PBEsol ΔSCF on r2SCAN+rVV10 geometries run on (101) surface of α-cristobalite SiO2 with a single-silanol density of 4.9 nm⁻², O atom (in C5H14InO; bonded to H, C and In; accepting an H bond from O, donating an H bond to O) of reacted InMe2(OiPr) (turned into C5H14InO (with H from the slab, on O)), surface concentration Γ = 0.61 nm⁻² (remark: not checked against measurements; other products may be lower) finished: core-level O 1s binding-energy shift (relative to O bonded to C and In in gaseous InMe2(OiPr)) = 2.96 eV
HSE06 ΔSCF on r2SCAN geometries run on amorphous InGaZnO4 of low density (5.53 g/cm³), O atom (neighbours Zn at 1.92 Å (which has 4 O), Zn at 1.96 Å (4 O), Zn at 2.01 Å (4 O), Ga at 2.08 Å (5 O)), defect-free, quenched sample 6 (remark: not checked against measurements; a learned potential made the glass) finished: O 1s binding energy relative to the average for oxygen in the defect-free film = -0.06 eV